Computed values

crystal & space group & method & result \\
\hline
MgMnPd2 & P4/mmm & DFT (r2SCAN) & manganese 3d density of states at the Fermi energy per eV per manganese atom 0.22; palladium 4d density of states at the Fermi energy per eV per palladium atom 0.085 \\
KInS2 & R-3m & r2SCAN shifted to the HSE06 gap & direct absorption edge (α = 1 μm⁻¹) 3.27 eV; calculated absorption onset relative to the band gap 0.34 eV; direct absorption edge (α = 10 μm⁻¹) 3.83 eV; 589 nm absorption coefficient due to k-conserving transitions 0.00 per μm; ideal PCE at 0.5 μm absorber thickness (direct transitions only) 2.4 % \\
Se2Te4Ti3 & P3m1, #156 & r2SCAN+rVV10 & minimum titanium–selenium bond distance d_min 2.54 Å; minimum titanium–tellurium bond distance d_min 2.75 Å \\
RuSSn & P21/c, #14 & DFT (r2SCAN) & ⟨q_Bader⟩(Sn) 0.61 e; ⟨q_Bader⟩(Ru) 0.01 e; ⟨q_Bader⟩(S) -0.62 e \\
GdVO4 & I41/a & hybrid DFT (HSE06) & calculated direct band gap 4.48 eV \\
AtBr2Y & C2/m, #12 & r2SCAN shifted to the HSE06 gap + SOC & refractive index at 38° from [001] at a wavelength of 589 nm 2.00; RI at 589 nm (vibration direction 51° from a) 2.13; index of refraction for b-polarized light (589 nm) 2.16 \\
C10H11ClO3 & Cc, #9 & r2SCAN+rVV10 & hole effective mass mh* at 4° from [100] 4.2 m_0; mh* (4° from c*) 20 m_0 \\
GeLaRuSi2 & I4mm, #107 & DFT (r2SCAN) & number of 5d electrons per lanthanum atom in filled states 2.2; band center ε_5d − EF of occupied La states -2.93 eV; number of 4f electrons per lanthanum atom in filled states 0.2; band center ε_4f − EF of occupied La states -1.78 eV; number of 4d electrons per ruthenium atom in filled states 7.6; band center ε_4d − EF of occupied Ru states -2.65 eV \\
PSc3Se2 & Immm, #71 & DFT (r2SCAN) & B0 90 GPa \\
As2BaNi & Fmm2, #42 & DFT (r2SCAN) & ε″ (interband, 3 eV) 8.3; ε″ (interband, 5 eV) 7.7 \\
ScSnTe3 & P21/m, #11 & r2SCAN+rVV10 & CIELAB lightness 67; a* value -2; yellowness (b*) -2; CIELAB chroma C* 3 \\
Al2F16Sr5 & Ccce, #68 & DFT (r2SCAN) & principal EFG component Vzz at the Al site 0.54 ×10²¹ V/m²; EFG asymmetry (Al) 0.60; magnitude of the Al quadrupole coupling constant 1.92 MHz; highest zero-field quadrupole resonance frequency of the Al nuclei 0.542 MHz \\
CCo2LaSi & Cmcm, #63 & DFT (r2SCAN) & mean Bader atomic volume of lanthanum 18.3 Å^3; mean Bader atomic volume of cobalt 12.7 Å^3; mean Bader atomic volume of silicon 15.8 Å^3; mean Bader atomic volume of carbon 11.6 Å^3 \\
MnNiRhSn & F-43m, #216 & DFT (r2SCAN) & ε″ (interband, 3 eV) 8.3; ε″ (interband, 5 eV) 8.2 \\
Cr3InNi12 & P4/mmm, #123 & DFT (r2SCAN) & number of 3d electrons per chromium atom in filled states 5.1; band center ε_3d − EF of occupied Cr states -2.45 eV; number of 3d electrons per nickel atom in filled states 8.8; band center ε_3d − EF of occupied Ni states -2.03 eV; number of 5s electrons per indium atom in filled states 1.3; band center ε_5s − EF of occupied In states -6.83 eV \\
BaCrF5 & P212121, #19 & r2SCAN+U & number of 5p electrons per barium atom in filled states 6.0; barycentre of the filled part of the Ba 5p band referenced to the valence band edge Ev -10.27 eV; number of 3d electrons per chromium atom in filled states 3.9; barycentre of the filled part of the Cr 3d band referenced to the valence band edge Ev -1.98 eV; number of 2p electrons per fluorine atom in filled states 5.7; barycentre of the filled part of the F 2p band referenced to the valence band edge Ev -3.45 eV \\